Computed values

| Crystal | Symmetry | Case | Functional | Remark | Top optical phonon [cm⁻¹] | measured |
|---|---|---|---|---|---|---|
| TiNiSi | F-43m | -3.6% biaxial strain in the (110) plane | DFT (LDA) | without LO-TO splitting | 410 | - |
| fluorite titanium dioxide | Fm-3m, #225 | - | DFT-PBEsol | without LO-TO splitting | 577 | TiO2 (rutile, P42/mnm): highest zone-centre phonon = 826 cm⁻¹ (B2g, highest Raman-active mode) |
| Al4TeSeS2 | R3m, #160 | - | SevenNet-0+D3(BJ) (machine-learned potential) | without LO-TO splitting | 456 | - |
| VTiCN | P4/mmm, #123 | at the lattice parameters of TiNbCN | DFT-PBEsol | without LO-TO splitting | 570 | - |